DFT results

| compound | system | functional | remark | large-signal permittivity along a over ±1 MV/cm | electric-field-induced polarisation at 1 MV/cm along the stiffer of the ±a directions [μC cm⁻²] | energy stored per unit volume at 1 MV/cm along a, in the less easily polarised sense [J/cm³] | field-induced polarization along a at 1 MV/cm (softer sense) [μC cm⁻²] | energy-storage density W at E = 1 MV/cm (E ∥ a, softer sense) [J/cm³] |
|---|---|---|---|---|---|---|---|---|
| perovskite SrZrO₃ with 1 substitutional W_Zr and 1 V_Sr in 8 formula units | lowest-energy configuration found, zero stress, space group P1, pseudocubic axes a ≤ b ≤ c, single-domain response at 0 K and constant strain | r2SCAN+rVV10 with PBEsol's Born charges and ε∞ | not checked against measurements; the cell is polar, so this may be a frozen ferroelectric's response | 49.5 | 3.92 | 1.89 | 4.68 | 2.36 |